{"formula": "(0001) slab in vacuum with 7 cation layers cleaved from bulk wurtzite GaN (space group P6_3mc)", "case": "2×2 periodicity with 3 × (OH⁻ on the positive-polarization face + H⁺ on the negative-polarization face), Sc_Ga doping of 1 per 35 Å² cell in the middle layers", "xc": "r2SCAN+rVV10", "remark": "not checked against measurements", "average change in bond vectors upon doping, cation layer 7 counted from the polarization-positive face [Å]": 0.00}
{"formula": "(0001) slab in vacuum with 7 cation layers cleaved from bulk wurtzite AlN (space group P6_3mc)", "case": "2×2 cell of 33 Å², terminated by 3 OH⁻ (positive face) and 3 H⁺ (negative face), with 1 Al replaced by Ga in the surface cation layer at the negative face", "xc": "r2SCAN+rVV10", "remark": "not checked against measurements", "average change in bond vectors upon doping, cation layer 7 counted from the polarization-positive face [Å]": 0.12}
{"formula": "free-standing α-Al2O3(10-10) slab (corundum, R-3c) with 8 cation layers", "case": "(hkl) relative to a 4.8 Å × 4.8 Å × 13.0 Å cell, 2 × 1 in-plane supercell, adsorbate-free, 2 Mg on Al sites with 1 V_O per 123 Å² cell, dopants in the first cation layer", "xc": "r2SCAN+rVV10", "remark": "not checked against measurements", "dopant-induced mean bond-vector change of cation layer 7 (layers counted from the face near the dopants) [Å]": 0.01, "dopant-induced mean bond-vector change of cation layer 8 (layers counted from the face near the dopants) [Å]": 0.00}